When the (100) surface plane of AuCd-type MoIr (slab: large) is calculated with r²SCAN, the adsorption energy of H2O calculated with the r²SCAN functional is -0.74 eV, the adsorption energy of NH3 calculated with the r²SCAN functional is -1.09 eV and the adsorption energy of H2O relative to that of NH3 at the r²SCAN level is 0.35 eV.
We ran r²SCAN on the (001) surface plane of Ni16Pt16Ge6Si24BAs (space group P1) (slab: large) and found that its adsorption energy of H2O calculated with the r²SCAN functional is -0.66 eV, its adsorption energy of NH3 calculated with the r²SCAN functional is -1.46 eV and its adsorption energy of H2O relative to that of NH3 at the r²SCAN level is 0.80 eV.
We ran r²SCAN on the (10-10) surface plane of δ-molybdenum mononitride (space group P63mc) (slab: large) and found that its adsorption energy of H2O calculated with the r²SCAN functional is -0.95 eV.
We ran r²SCAN on the (102) surface plane of CoNi (space group P4/nmm) (slab: large) and found that its adsorption energy of H2O calculated with the r²SCAN functional is -0.46 eV, its adsorption energy of NH3 calculated with the r²SCAN functional is -0.90 eV and its adsorption energy of H2O relative to that of NH3 at the r²SCAN level is 0.43 eV.
When the (100) surface plane of Ni2Ir (space group Cmcm) (slab: large) is calculated with r²SCAN, the adsorption energy of H2O calculated with the r²SCAN functional is -0.70 eV, the adsorption energy of NH3 calculated with the r²SCAN functional is -1.00 eV and the adsorption energy of H2O relative to that of NH3 at the r²SCAN level is 0.29 eV.
We ran r²SCAN on the (110) surface plane of CuBe (space group Pm-3m) (slab: large) and found that its adsorption energy of H2O calculated with the r²SCAN functional is -0.53 eV.
We ran r²SCAN on the (001) surface of Co5Pd10B (space group I4) (slab: large) and found that its adsorption energy of H2O calculated with the r²SCAN functional is -0.33 eV, its adsorption energy of NH3 calculated with the r²SCAN functional is -0.57 eV and its adsorption energy of H2O relative to that of NH3 at the r²SCAN level is 0.24 eV.
We ran r²SCAN on the (111) surface plane of Ni8Zn3Si13 (space group F-43m) (slab: large) and found that its adsorption energy of H2O calculated with the r²SCAN functional is -0.64 eV, its adsorption energy of NH3 calculated with the r²SCAN functional is -0.98 eV and its adsorption energy of H2O relative to that of NH3 at the r²SCAN level is 0.34 eV.
When the (1-12) surface plane of Ni5Pt6 (space group P1) is calculated with r²SCAN, the adsorption energy of H2O calculated with the r²SCAN functional is -0.63 eV, the adsorption energy of NH3 calculated with the r²SCAN functional is -1.04 eV and the adsorption energy of H2O relative to that of NH3 at the r²SCAN level is 0.41 eV.
We ran r²SCAN on the (311) surface of Co24OsPt23 (space group Cmmm) and found that its adsorption energy of H2O calculated with the r²SCAN functional is -0.58 eV, its adsorption energy of NH3 calculated with the r²SCAN functional is -1.19 eV and its adsorption energy of H2O relative to that of NH3 at the r²SCAN level is 0.61 eV.
We ran r²SCAN on the (001) surface plane of Co15IrPt56 (space group Cm) (slab: large) and found that its adsorption energy of H2O calculated with the r²SCAN functional is -0.68 eV, its adsorption energy of NH3 calculated with the r²SCAN functional is -1.51 eV and its adsorption energy of H2O relative to that of NH3 at the r²SCAN level is 0.83 eV.
When the (0001) surface plane of Ni5Pt3O12 (space group R-3) is calculated with r²SCAN, the adsorption energy of H2O calculated with the r²SCAN functional is -0.88 eV, the adsorption energy of NH3 calculated with the r²SCAN functional is -1.10 eV and the adsorption energy of H2O relative to that of NH3 at the r²SCAN level is 0.22 eV.